r2SCAN+rVV10 gives the rubidium zinc antimonide Rb₂Zn₅Sb₄ in Cmcm, #63 a real permittivity ε′ at 633 nm of 16 and an imaginary part of the dielectric constant at a wavelength of 633 nm of 14.